DFT results

Calculations on a recoiling Ga atom in GaSb (space group F-43m) (bonded to 4 Sb, 144-atom cell at 0 K, kicked along [0.27 -0.77 1], 48° from pointing at a bonded neighbour, on a line that passes 1.1 Å from the Ga atom 4.2 Å ahead, one trajectory after a recoil of 7.57 eV) with HSE06 on r2SCAN geometries (remark: not checked against measurements) yield a stored defect energy after relaxation of 4.66 eV. Calculations on a recoiling In atom in ordered In0.5Ga0.5As (CuAu-type ordered zincblende, As_4 first-neighbour shell, 144 atoms, T = 0 K, direction [0.59 -0.24 1] at 47° to the closest bond, passing 1.1 Å from the As atom 4.7 Å ahead, one MD run with a 13.1 eV recoil) with HSE06 on r2SCAN geometries (remark: not checked against measurements) yield a stored defect energy after relaxation of 4.03 eV.